Formula, Space group, System, Functional, Result
β-Ga2O3, C2/m, "Ge on Ga's site next to Zn on Ga's site, charge +1, spin 1/2, on the Ga site with 4 O at a mean 1.84 Å and the Ga site with 4 O at a mean 1.84 Å, about C1 symmetry", HSE06, combined contribution of all gallium atoms to the net spin magnetisation -0.02 electrons; combined contribution of all germanium atoms to the net spin magnetisation 0.00 electrons; combined contribution of all oxygen atoms to the net spin magnetisation 1.02 electrons; combined contribution of all zinc atoms to the net spin magnetisation 0.00 electrons
IGZO, "P2/m, #10", "complex formed by Sn incorporated on the Ga sublattice and Li incorporated on the Zn sublattice, Ga and Zn arranged in rows, defect charge +1, total spin 1/2, approximate point group C1", r2SCAN on HSE06 geometries, combined contribution of all gallium atoms to the net spin magnetisation -0.02 electrons; combined contribution of all indium atoms to the net spin magnetisation -0.01 electrons; combined contribution of all lithium atoms to the net spin magnetisation 0.00 electrons; combined contribution of all oxygen atoms to the net spin magnetisation 0.99 electrons; combined contribution of all tin atoms to the net spin magnetisation 0.00 electrons; combined contribution of all zinc atoms to the net spin magnetisation 0.04 electrons